DFT results

Crystal & Space group & System & Functional & Remark & Highest-frequency Γ mode without LO–TO splitting [cm-1] \\
\hline
SnCdPbS$_3$ & P3m1, #156 & biaxially strained by -0.75% in the (0001) plane & DFT-r2SCAN & without LO-TO splitting & 252 \\
ZnLaSi & P-6m2, #187 & biaxially strained by +2% in the (0001) plane & PET-OMAD-S (machine-learned potential) & without LO-TO splitting & 292 \\
Ag$_2$Sc$_2$C & R-3m, #166 & - & PET-OMat-S (machine-learned potential) & without LO-TO splitting & 484 \\
PtIrGeSi & Pmc2$_1$, #26 & - & MACE-MPA-0 (machine-learned potential) & without LO-TO splitting & 383 \\
MoSrF$_6$ & I4/m, #87 & - & DFT-PBEsol & without LO-TO splitting & 634 \\
Hg$_6$SeTe$_5$ & P-4m2, #115 & - & DFT-r2SCAN & without LO-TO splitting & 145 \\
C54 TiGe$_2$ & Fddd, #70 & biaxially strained by -2% in the (100) plane & DFT-PBEsol & without LO-TO splitting & 345 \\
AlGaZn$_2$Li & I-4m2, #119 & - & DFT-HSE06 & without LO-TO splitting & 261 \\
GaCoIrSc & F-43m, #216 & - & DFT-PBEsol & without LO-TO splitting & 288 \\
Pd$_2$Si$_3$ & P6$_3$/mmc, #194 & - & DFT-PBEsol & without LO-TO splitting & 331 \\
NiPtMo$_2$ & I4/mmm, #139 & - & PET-OMat-S (machine-learned potential) & without LO-TO splitting & 221 \\
VTi$_2$CN$_2$ & I4/mmm, #139 & - & DFT-PBEsol & without LO-TO splitting & 695 \\
MnCa$_2$I$_6$ & P-31m, #162 & - & rVV10 & without LO-TO splitting & 197 \\
ZnCd2Se3 & P3m1 & -3% uniaxial strain along [0001], other dimensions held & DFT-r2SCAN & without LO-TO splitting & 240 \\
Mn2FeIn & F-43m & - & DFT-r2SCAN & not the ground state; without LO-TO splitting & 212 \\
CuSiO$_3$ & Pmma, #51 & biaxially strained by +1% in the (001) plane & rVV10 & not the ground state; without LO-TO splitting & 1021 \\
TaCa$_2$NO$_3$ & Cmcm, #63 & - & DFT-HSE06 & without LO-TO splitting & 1039 \\
Mg$_2$RbCsP$_2$ & P4mm, #99 & - & DFT-PBEsol & without LO-TO splitting & 331 \\
CuAg$_2$AsTe$_4$ & I-4, #82 & - & DFT-r2SCAN & without LO-TO splitting & 195 \\
ZnSc$_3$C & Pm-3m, #221 & - & PET-OMAD-S (machine-learned potential) & without LO-TO splitting & 434 \\
Ag$_2$Pt$_3$Sr & P6/mmm, #191 & - & SevenNet-0 (machine-learned potential) & without LO-TO splitting & 204 \\
WTi$_2$ & I4/mmm, #139 & biaxially strained by +3% in the (001) plane & DFT-PBEsol & without LO-TO splitting & 288 \\
Al$_4$CuAg$_3$ & P4/mmm, #123 & - & DFT-PBEsol & without LO-TO splitting & 263 \\
Zr$_4$BN$_3$ & Pm-3m, #221 & - & DFT-HSE06 & without LO-TO splitting & 586 \\